Computed values

At the DFT (PBEsol) level, tetragonal MgScSi₂ (space group P4/mmm, No. 123) (same cell size and shape as MgScGe₂) shows a ρλ along the c-axis of 11.40 10⁻¹⁶ Ω m².